Computed values

compound; space group; method; remark; magnetic moment [μB per atom]
AgAuCl4 (silver tetrachloroaurate); C2/c; r2SCAN meta-GGA; -; 0.0
HI; C2/c; r2SCAN+D4; -; 0.0
Cr(OH)Cl2·H2O; Cm; r2SCAN+U+rVV10; -; 0.4
LiMnF3; R32; r2SCAN meta-GGA; -; 0.0
BiCuP2Se6; R-3; r2SCAN+rVV10; -; 0.0
AgXeF9; I4/m; r2SCAN+D4; -; 0.0
La3TiAu2Bi3; P63/mcm; r2SCAN+rVV10; -; 0.0
SrNiO2; Cmcm; DFT (PBE); -; 0.1
TmMn6Ga6; Amm2; r2SCAN meta-GGA; 4f moments left out; 0.0
LiOs2O6; P42/mnm; r2SCAN meta-GGA; -; 0.0
FeCrO3; R-3; PBE+U; -; 0.4
SrMg2P2; P-3m1; DFT (PBE); -; 0.0
Ca3NF3; Pm-3m; r2SCAN meta-GGA; -; 0.0
RbUF4; Pnma; r2SCAN meta-GGA; the magnetic order is undecided; 0.0
KSi2N3; Pbcn; r2SCAN meta-GGA; -; 0.0
Li2CoMnO4; P2/m; r2SCAN+U; -; 0.0
HeAlF3; Fd-3m; r2SCAN+rVV10; -; 0.0
MnF2 (manganese(II) fluoride); P-31m; r2SCAN+U; -; 0.6
K2CoCl6; Fm-3m; r2SCAN+U+rVV10; -; 0.0
TlNb6Te3S5; P-6; r2SCAN meta-GGA; -; 0.0
FeCl (iron monochloride); F-43m; r2SCAN+U+rVV10; -; 0.0
Cs2CaMoF6; Fm-3m; r2SCAN meta-GGA; -; 0.0
AgCrS2 (silver chromium disulfide); R3m; r2SCAN meta-GGA; -; 0.0
YMn2ReO6; P21; r2SCAN meta-GGA; -; 0.0